Computed values

SevenNet-l3i5 (machine-learned potential) run on β-Si3N4, starting from the P63 structure finished: energy relative to the P63/m phase = 0.00 meV per atom